Calculated properties

Q: What does TPSSh give for YInCO [P6$_{3}$mc, No. 186]?
A: The average volume per atom is 16 Å3/atom.

Task: estimate the HSE12 result for SrCaCoAl [Cm, No. 8].
Answer: average volume per atom 29 Å3/atom